Calculated properties

DFT (r2SCAN) run on amorphous In-Ga-Zn-O (In:Ga:Zn = 1:3:6), Zn atom (bonded to 4 O; 3.00 Å from the defect) at an O vacancy (charge 0; the missing O was bonded to 1 In and 2 Zn; nearest metals Zn at 1.6 Å, Zn at 1.7 Å, In at 1.9 Å, Zn at 3.0 Å and Zn at 3.0 Å) (remark: such values missed their lab check; a learned potential made the glass) finished: ⁶⁷Zn NMR quadrupolar coupling parameter C_Q = -16.2 MHz, quadrupole asymmetry parameter η = 0.54
DFT (r2SCAN) run on amorphous phase of InGaZnO4 (3 K/ps quench), Zn atom (bonded to 4 O at 1.93 to 2.00 Å), sample 7, generated by quenching, no defect introduced (remark: such values missed their lab check; a learned potential made the glass) finished: ⁶⁷Zn NMR quadrupolar coupling parameter C_Q = -11.7 MHz, quadrupole asymmetry parameter η = 0.68
LAK on r²SCAN geometries run on a-In-Zn-O (cation ratio In:Zn = 1:1), Zn atom (bonded to 4 O; 3.53 Å from the defect) at an O vacancy (charge 0; the missing O was bonded to 2 In and 1 Zn; nearest metals Zn at 1.7 Å, In at 1.7 Å, In at 2.1 Å, In at 3.2 Å and In at 3.4 Å) (remark: such values missed their lab check; a learned potential made the glass) finished: ⁶⁷Zn NMR quadrupolar coupling parameter C_Q = -28.6 MHz
LAK on r²SCAN geometries run on a-In-Zn-O (cation ratio In:Zn = 1:3), Zn atom (bonded to 4 O; 2.82 Å from the defect) at interstitial H (charge -1; as H on metal; nearest metals Zn at 1.7 Å, In at 1.9 Å, Zn at 2.6 Å, Zn at 2.8 Å and Zn at 3.2 Å) (remark: such values missed their lab check; a learned potential made the glass; usually not the lowest form at this charge) finished: ⁶⁷Zn NMR quadrupolar coupling parameter C_Q = 25.5 MHz
HSE06 on r²SCAN geometries run on amorphous In-Ga-Zn-O (In:Ga:Zn = 4:2:3), Zn atom (neighbours O at 1.94, 2.02, 2.03, 2.15 and 2.31 Å; nearest metal In at 2.94 Å; 2.32 Å from the defect) at interstitial H (charge +1; as a hydroxyl; nearest metals Zn at 2.3 Å, In at 2.4 Å, Ga at 2.5 Å, Zn at 2.7 Å and In at 3.0 Å) (remark: such values missed their lab check; a learned potential made the glass; includes a lasting rearrangement of the glass; the sign means little, as η is near 1) finished: ⁶⁷Zn NMR quadrupolar coupling parameter C_Q = 18.8 MHz, quadrupole asymmetry parameter η = 0.96
DFT (r2SCAN) run on a-In-Zn-O (cation ratio In:Zn = 1:5), Zn atom (bonded to 4 O and 1 H; to 4 O without the defect; 1.78 Å from the defect) at an O vacancy holding two H (charge 0; as two H on metals; the missing O was bonded to 1 In and 3 Zn; nearest metals Zn at 2.0 Å, Zn at 2.1 Å, In at 2.4 Å, Zn at 2.6 Å and Zn at 2.6 Å) (remark: such values missed their lab check; a learned potential made the glass) finished: ⁶⁷Zn NMR quadrupolar coupling parameter C_Q = 29.0 MHz, quadrupole asymmetry parameter η = 0.27
LAK on r²SCAN geometries run on amorphous In-Ga-Zn-O (In:Ga:Zn = 5:1:3), Zn atom (bonded to 4 O; 3.24 Å from the defect) at interstitial H (charge -1; as a hydroxyl; nearest metals In at 2.4 Å, In at 2.6 Å, In at 2.6 Å, Ga at 2.7 Å and In at 3.0 Å) (remark: such values missed their lab check; a learned potential made the glass; the structure isn't a minimum in HSE06; it may ionize in a larger cell; metals trap two of the electrons, and in HSE06 such forms are almost never as stable as charge +1) finished: ⁶⁷Zn NMR quadrupolar coupling parameter C_Q = 17.9 MHz
DFT (r2SCAN) run on amorphous In-Ga-Zn oxide (In:Ga:Zn = 5:1:6), Zn atom (bonded to 4 O; 3.77 Å from the defect) at an O vacancy holding one H (charge -1; as H on metal; the missing O was bonded to 1 In, 1 Ga and 1 Zn; nearest metals Ga at 1.6 Å, In at 2.2 Å, Zn at 2.9 Å, In at 3.3 Å and In at 3.5 Å) (remark: such values missed their lab check; a learned potential made the glass; it may ionize in a larger cell; metals trap two of the electrons, and in HSE06 such forms are almost never as stable as charge +1; the sign means little, as η is near 1) finished: ⁶⁷Zn NMR quadrupolar coupling parameter C_Q = 18.7 MHz, quadrupole asymmetry parameter η = 0.91